Computed values

Co₂VTiSi₂ (No. 11) was studied in DFT (PBEsol), where its DOS within ~0.4 eV of E_F equals 0.788 states/eV per atom. shcherbinaite (V₂O₅) was studied in r²SCAN+D3(BJ)-ATM, where its G_H equals 38.57 GPa and its E_VRH equals 98.92 GPa. Within revTPSS, hcp Ni (no spin) (remark: doubtful: the average over energy may be far from the value at the Fermi level itself, and can even change the other way) is found to have a DOS within ~0.4 eV of E_F of 2.222 states/eV per atom. Within PET-MAD-S 1.6 (machine-learned potential), Hf3ZrO8 (I-42m) (-3% uniaxial strain along [001]) is found to have an energy relative to the unstrained structure of 10.24 meV atom⁻¹ and an applied uniaxial stress (σ > 0 for tension) of -10.22 GPa.